- C11H10N4O3 (P-1, triclinic): r²SCAN+rVV10 energy offset between the first and second valence bands 0.00 eV
- IO6SrY (P-31c, trigonal): DFT (r2SCAN) energy offset between the first and second valence bands 0.00 eV
- H6Li2O6Pt (P21/c, monoclinic): DFT (r2SCAN) energy offset between the first and second valence bands 0.00 eV
- C10H20N6NiO8S2 (P-1, triclinic): r²SCAN+rVV10 energy offset between the first and second valence bands 0.22 eV
- C18H12ClN5 (P-1, triclinic): r²SCAN+rVV10 energy offset between the first and second valence bands 0.00 eV
- CdZnO2 (R3m): DFT (r2SCAN) energy offset between the first and second valence bands 0.00 eV
- CsO4SrV (P21/m, monoclinic): DFT (r2SCAN) energy offset between the first and second valence bands 0.00 eV
- C10H12N8S2Zn (C2/c, monoclinic): r²SCAN+rVV10 energy offset between the first and second valence bands 0.00 eV
- CsSiTe3 (Cc, monoclinic): r²SCAN+rVV10 energy offset between the first and second valence bands 0.00 eV
- AgBr4Cu2Li (I-42m, tetragonal): r²SCAN+rVV10 energy offset between the first and second valence bands 0.00 eV
- C6H4BrNO (P21/c, monoclinic): r²SCAN+rVV10 energy offset between the first and second valence bands 0.00 eV
- MgO6TeW (R3, rhombohedral): r²SCAN+rVV10 energy offset between the first and second valence bands 0.61 eV
- BiSnSbO6 (P312): DFT (r2SCAN) energy offset between the first and second valence bands 1.10 eV
- I8K3Rb3Sr (R-3m, rhombohedral): r²SCAN+rVV10 energy offset between the first and second valence bands 0.00 eV
- IO6RaTl (P312, trigonal): DFT (r2SCAN) energy offset between the first and second valence bands 0.00 eV
- C8H16FeN4Na2O4S2 (P21/c, monoclinic): r²SCAN+rVV10 energy offset between the first and second valence bands 0.00 eV
- Ag2CdGeTe4 (I-4, tetragonal): r²SCAN+rVV10 energy offset between the first and second valence bands 0.00 eV
- RaSr(O2)2 (C2/m): DFT (r2SCAN) energy offset between the first and second valence bands 0.43 eV
- C33H34BLiN2O6 (P1, triclinic): r²SCAN+rVV10 energy offset between the first and second valence bands 0.04 eV
- Br6Na2SbTl (R3, rhombohedral): r²SCAN+rVV10 energy offset between the first and second valence bands 0.82 eV
- N8O6P6Sr3 (P-3, trigonal): DFT (r2SCAN) energy offset between the first and second valence bands 0.79 eV
- Ca2Al3O5(OH)3 (Cmce): DFT (r2SCAN) energy offset between the first and second valence bands 0.00 eV
- Ga2Mg2S5 (P-3m1, trigonal): r²SCAN+rVV10 energy offset between the first and second valence bands 0.00 eV
- C19H15NO2S (P-1): r²SCAN+rVV10 energy offset between the first and second valence bands 0.37 eV
- Cd2CsF7Na2 (I4/mmm, tetragonal): DFT (r2SCAN) energy offset between the first and second valence bands 0.00 eV
- O3SiSr (Pna21, orthorhombic): DFT (r2SCAN) energy offset between the first and second valence bands 0.00 eV
- GaLaOS2 (Pca21, orthorhombic): DFT (r2SCAN) energy offset between the first and second valence bands 0.00 eV
- cubic RbCdF3 (Pm-3m): DFT (r2SCAN) energy offset between the first and second valence bands 0.00 eV
- AgBaNbS4 (P21/m, monoclinic): r²SCAN+rVV10 energy offset between the first and second valence bands 0.00 eV
- C16H16N4O6S2 (P-1, triclinic): r²SCAN+rVV10 energy offset between the first and second valence bands 0.70 eV
- Ag2Cl6PdRb2 (C2/m, monoclinic): r²SCAN+rVV10 energy offset between the first and second valence bands 0.16 eV
- C7H9N3O2 (P-1): r²SCAN+rVV10 energy offset between the first and second valence bands 0.07 eV